Calculated properties

Task: estimate the CCSD(T)//ωB97X-D3(BJ) result for the gas-phase dissociation SnH2(NMe3) → SnH2 + NMe3 (remark: not checked against measurements).
Answer: bond dissociation energy (BDE) at 0 K 1.09 eV